DFT results

## tetragonal (P42/nmc) ZrO2 with Mg on 6.25% of the cation sites and compensating vacancies on 3.12% of the O sites, clamped to the polar phase's (001) plane at -2% biaxial strain, in its own lowest orientation, one quasi-random Zr30Mg2O62 cell
HSE06 on r2SCAN+rVV10 geometries results
remark: the same calculation in r2SCAN+rVV10 missed its lab check
energy difference with respect to the film in the monoclinic phase: 30.8 meV per formula unit

## antipolar Pbca-ZrO₂ with 6.25% of the host cations replaced by calcium and 3.12% of the oxygen sites left vacant to compensate, coherent with the (111) plane of the polar phase at +2% biaxial strain, in its own most stable orientation, one SQS supercell (Zr₃₀Ca₂O₆₂)
HSE06 on r2SCAN+rVV10 geometries results
remark: not checked against measurements
energy difference with respect to the film in the monoclinic phase: -19.0 meV per formula unit